Calculated properties

DD-PBE0 on HSE06 geometries run on MgO (space group Fm-3m), Pd on Mg's site, charge +1, spin 1/2, about D4h symmetry, nucleus: Mg with 6 O at 2.07 to 2.15 Å, 3.01 Å from the atom with the most spin, mean of 8 alike finished: CQ(²⁵Mg) = 1.87 MHz, atomic spin population (Voronoi partitioning) = -0.002 electrons
DD-PBE0 on HSE06 geometries run on w-AlN, complex of Zn replacing Al and Mg replacing Al, charge -1, spin 1/2, about Cs symmetry, nucleus: Mg with 4 N at 2.00 to 2.07 Å, part of the defect, 2.05 Å from the atom with the most spin finished: CQ(²⁵Mg) = 7.52 MHz, atomic spin population (Voronoi partitioning) = 0.007 electrons
DD-PBE0 on HSE06 geometries run on h-BN, Mg replacing B, at the measured lattice, charge +1, spin 1, about C3v symmetry, nucleus: Mg with 4 N at 1.99 to 2.11 Å, part of the defect, 1.99 Å from the atom with the most spin finished: CQ(²⁵Mg) = -12.0 MHz, atomic spin population (Voronoi partitioning) = -0.003 electrons
DD-PBE0 on HSE06 geometries run on beta-Ga₂O₃ (space group C2/m), complex of Mg replacing Ga and Mg replacing Ga, charge 0, spin 1, on the Ga site with 4 O at a mean 1.84 Å and the Ga site with 6 O at a mean 2.00 Å, about C1 symmetry, nucleus: Mg with 6 O at 2.01 to 2.13 Å, part of the defect, 2.08 Å from the atom with the most spin finished: CQ(²⁵Mg) = -4.56 MHz, atomic spin population (Voronoi partitioning) = -0.004 electrons
PBEsol on HSE06 geometries run on rutile TiO₂ (space group P4₂/mnm), complex of Mg replacing Ti and Al replacing Ti, charge 0, spin 1/2, about C1 symmetry, nucleus: Mg with 6 O at 1.99 to 2.29 Å, part of the defect, 2.98 Å from the atom with the most spin (remark: a lower, rearranged state exists) finished: CQ(²⁵Mg) = 7.70 MHz, atomic spin population (Voronoi partitioning) = 0.007 electrons
r²SCAN on HSE06 geometries run on α-Al2O3 (space group R-3c), Mg on Al's site next to Zn on Al's site, charge 0, spin 1, about C1 symmetry, nucleus: Mg with 6 O at 1.93 to 2.07 Å, part of the defect, 1.99 Å from the atom with the most spin finished: CQ(²⁵Mg) = -4.07 MHz, atomic spin population (Voronoi partitioning) = -0.004 electrons
HSE06 run on 4H-SiC, complex of Mg replacing Si and Mg replacing Si, 4H polytype, charge -1, spin 3/2, on the hexagonal site of Si and the quasi-cubic site of Si, about C1 symmetry, nucleus: Mg with 4 C at 2.05 to 2.15 Å, part of the defect, 2.09 Å from the atom with the most spin finished: CQ(²⁵Mg) = -12.7 MHz, quadrupole asymmetry parameter = 0.81, atomic spin population (Voronoi partitioning) = 0.075 electrons, l = 0 projected spin population in the atom's PAW sphere = -0.004 electrons, p contribution to the site's PAW-sphere spin magnetisation = 0.024 electrons, d-projected spin magnetization within the atom's PAW sphere = 0.011 electrons